Calculated properties

At the r²SCAN+rVV10 level, Sc3PbO in Pm-3m shows a net magnetic moment of 0.00 μB per atom.
According to HSEsol, tetragonal Mg5Te4S in I-4m2 (remark: without LO-TO splitting) has a highest zone-center phonon frequency of 319 cm⁻¹.
According to DFT (PBEsol), chalcopyrite copper aluminium ditelluride (temperature: 300) has a lattice thermal conductivity in its best direction at 300 K by the Boltzmann equation in PBEsol of 11.83 W/(m K), a mean lattice thermal conductivity with one isotope of each element at 300 K by the Boltzmann equation in PBEsol of 12.04 W/(m K), a share of the heat-carrying phonons' scattering that is by four-phonon collisions at 300 K by the Boltzmann equation in PBEsol of 18.4 %, a free path beyond which half of the heat is carried at 300 K by the Boltzmann equation in PBEsol of 265.0 nm, a lattice thermal conductivity along a at 300 K by the Boltzmann equation in PBEsol of 11.83 W/(m K) and a lattice thermal conductivity along b at 300 K by the Boltzmann equation in PBEsol of 11.83 W/(m K). When it is measured, the thermal conductivity is 0.032 W/(cm K), or 3.2 W/(m K) (chalcopyrite).
According to DFT (r2SCAN), SmMgTl in P-62m (remark: 4f moments left out) has a net magnetic moment of 0.00 μB per atom.
At the DFT (r2SCAN) level, the (310) face of tetragonal TbMn4Si2 in P4_2/mnm shows a work function of 4.20 eV.
According to DFT (r2SCAN), the (001) face of tetragonal LiTiO2 in I4_1/amd has a surface energy of 0.99 J/m².
According to hybrid DFT (HSE06), rock salt lead monoselenide in Fm-3m has a theoretical least direct gap of 0.78 eV, a density of 8.09 g/cm³ and an energy above competing phases of -337 meV/atom. In the lab, it shows a smallest direct gap of 0.29 eV (rocksalt, 300 K, direct) and a density of 8.1 g/cm³ (300 K).
According to DFT (r2SCAN), B in Pnnm has a shear modulus of 247 GPa and a Young's modulus of 544 GPa. In the lab, B (phase not stated) shows a shear modulus of 180 GPa (vapour-deposited filament with thin tungsten boride core, amorphous to extremely fine-grained). In the lab, B (rhombohedral, R-3m) shows a Young's modulus of 400 GPa.